Simulation summary

* Cs3KAuCl3 [P4/mmm]: GGA-PBEsol longitudinal sound speed in the polycrystalline material 2.439 km/s, polycrystalline transverse sound velocity 1.314 km/s, Debye temperature (elastic) 127.7 K